Computed values

K$_{2}$Au$_{2}$ZrTe$_{4}$ in C222 by TASK => onset of strong absorption (10 per μm) 2.015 eV, reflectance at 589 nm 32.28 %, refractive index at 589 nm 3.497, extinction coefficient at 589 nm 0.656, refractive index at 193 nm 2.067, extinction coefficient at 193 nm 1.205
Ba$_{2}$SH$_{2}$ in I4/mmm by LAK => onset of strong absorption (10 per μm) 3.751 eV, reflectance at 589 nm 13.98 %, refractive index at 589 nm 2.195, extinction coefficient at 589 nm 0.000, refractive index at 193 nm 1.849, extinction coefficient at 193 nm 1.610
Ga$_{4}$P$_{3}$Bi in I$\bar{4}$2m by r²SCAN => onset of strong absorption (10 per μm) 1.996 eV, reflectance at 589 nm 40.34 %, refractive index at 589 nm 4.364, extinction coefficient at 589 nm 0.697, refractive index at 193 nm 1.392, extinction coefficient at 193 nm 2.662
CsICl$_{6}$ in R$\bar{3}$, (0001)-plane biaxial strain: -4.5%, cell clamped out of plane by r²SCAN => onset of strong absorption (10 per μm) 2.675 eV, reflectance at 589 nm 20.72 %, refractive index at 589 nm 2.671, extinction coefficient at 589 nm 0.000, refractive index at 193 nm 0.821, extinction coefficient at 193 nm 0.000
Ga4PAsSb2 in Amm2, at 1.5 GPa by r²SCAN+rVV10 => onset of strong absorption (10 per μm) 1.851 eV, reflectance at 589 nm 38.73 %, refractive index at 589 nm 4.148, extinction coefficient at 589 nm 0.762, refractive index at 193 nm 1.132, extinction coefficient at 193 nm 2.571
β-MoSi$_{2}$ by GGA-PBEsol => onset of strong absorption (10 per μm) 1.203 eV, reflectance at 589 nm 55.11 %, refractive index at 589 nm 5.016, refractive index at 193 nm 2.158, extinction coefficient at 193 nm 3.692; vs experiment: MoSi2 (C11b, I4/mmm): refractive index 4.755 (single crystal, at 590.4 nm, along c, ellipsometry)
Ca$_{2}$BiSbO$_{6}$ in R$\bar{3}$ by GGA-PBEsol => onset of strong absorption (10 per μm) 2.967 eV, reflectance at 589 nm 17.86 %, refractive index at 589 nm 2.464, extinction coefficient at 589 nm 0.000, refractive index at 193 nm 2.024, extinction coefficient at 193 nm 1.211
PbBPO$_{5}$ in P3$_{1}$21, (10$\bar{1}$0)-plane biaxial strain: +2.4%, cell clamped out of plane by GGA-PBEsol => onset of strong absorption (10 per μm) 4.741 eV, reflectance at 589 nm 11.05 %, refractive index at 589 nm 1.996, extinction coefficient at 589 nm 0.000, refractive index at 193 nm 2.478, extinction coefficient at 193 nm 1.262
delafossite AgAlO2 in R-3m, -1.5% uniaxial strain along [11-20] by HSE => onset of strong absorption (10 per μm) 4.219 eV, reflectance at 589 nm 13.38 %, refractive index at 589 nm 2.154, extinction coefficient at 589 nm 0.000, refractive index at 193 nm 1.836, extinction coefficient at 193 nm 1.266
Sr$_{2}$FeAsO$_{6}$ in I4/m, collinear AFM, moments changing sign from one (101) plane to the next by r²SCAN => onset of strong absorption (10 per μm) 2.354 eV, reflectance at 589 nm 22.77 %, refractive index at 589 nm 2.818, extinction coefficient at 589 nm 0.137, refractive index at 193 nm 1.875, extinction coefficient at 193 nm 0.394
As$_{2}$O$_{3}$ in P6$_{3}$mc, 12 GPa by HSE => onset of strong absorption (10 per μm) 3.309 eV, reflectance at 589 nm 25.14 %, refractive index at 589 nm 3.012, extinction coefficient at 589 nm 0.000, refractive index at 193 nm 2.781, extinction coefficient at 193 nm 1.814; vs experiment: As2O3 (phase not stated) at ambient pressure: refractive index 1.755 (at 589 nm, cation coordination 3, mean if anisotropic)
VAlO$_{3}$ in P6$_{3}$/mmc by r²SCAN => onset of strong absorption (10 per μm) 3.343 eV, reflectance at 589 nm 10.94 %, refractive index at 589 nm 1.988, extinction coefficient at 589 nm 0.023, refractive index at 193 nm 2.409, extinction coefficient at 193 nm 0.899